Simulation summary

orthorhombic RbTiI₃ (Pnma, no. 62) / r2SCAN+rVV10 / formation energy per atom: -1.24 eV/atom
Ruddlesden-Popper Sr₂HfO₄ (I4/mmm, no. 139) / DFT-r2SCAN / formation energy per atom: -3.43 eV/atom
orthorhombic Ta₄Cu₃Al₃Si₂ (Amm2, no. 38) / DFT-PBE / formation energy per atom: -0.34 eV/atom
Tl6Co2Cl11 (P1) / r2SCAN+U / formation energy per atom: -1.06 eV/atom
Lu2Ni3B6 (Cmmm) / DFT-PBE / formation energy per atom: -0.58 eV/atom
BaCuP (P63/mmc) / DFT-PBE / formation energy per atom: -0.78 eV/atom
monoclinic KSeH (P2₁/m, no. 11) / r2SCAN+rVV10 / formation energy per atom: -0.82 eV/atom; vs experiment: KSeH (R-3m): formation enthalpy = -35.9 kcal/mol (298 K)
tetragonal RbLaHf₂O₆ (P4/nbm, no. 125) / DFT-r2SCAN / formation energy per atom: -3.53 eV/atom
orthorhombic MgFeInS₄ (Imma, no. 74) / DFT-r2SCAN / formation energy per atom: -0.89 eV/atom
GaNbO4 (Cm) / r2SCAN+U / formation energy per atom: -2.54 eV/atom
rhombohedral PbMgP₂Se₆ (R3, no. 146) / r2SCAN+rVV10 / formation energy per atom: -0.54 eV/atom
monoclinic Sc₂(CN₂)₃ (C2/m, no. 12) / DFT-PBE / formation energy per atom: -0.71 eV/atom
trigonal AgY₂PSe₂ (P3̄m1, no. 164) / DFT-r2SCAN / formation energy per atom: -1.55 eV/atom
Si3KrO6 (R-3m) / DFT-r2SCAN / formation energy per atom: -2.67 eV/atom
orthorhombic MnAlO₃(OH) (Pmn2₁, no. 31) / r2SCAN+U / formation energy per atom: -2.24 eV/atom
Cs3LuCl6 (Fm-3m) / r2SCAN0 / formation energy per atom: -2.46 eV/atom
orthorhombic Pt₅Ga₃ (Pbam, no. 55) / DFT-PBE / formation energy per atom: -0.55 eV/atom
tetragonal Pd₂OCl₂ (I4₁/amd, no. 141) / DFT-r2SCAN / formation energy per atom: -0.61 eV/atom
hexagonal Ca₂ScTe₃ (P6₃/mcm, no. 193) / DFT-PBE / formation energy per atom: -1.42 eV/atom
CaTc2Si2 (I4/mmm) / DFT-r2SCAN / formation energy per atom: -0.49 eV/atom
tetragonal KMnO₄ (I4₁/a, no. 88) / DFT-r2SCAN / formation energy per atom: -1.56 eV/atom; vs experiment: KMnO4 (Pnma): formation enthalpy = -813 kJ/mol (298 K)
tetragonal UOs₂BeSi (P4/nmm, no. 129) / DFT-r2SCAN / formation energy per atom: -0.42 eV/atom
triclinic TlMn₂CrO₆ (P1̄, no. 2) / r2SCAN+rVV10 / formation energy per atom: -1.93 eV/atom
monoclinic Li₃Co₂Fe₂O₈ (C2/m, no. 12) / r2SCAN+U / formation energy per atom: -1.59 eV/atom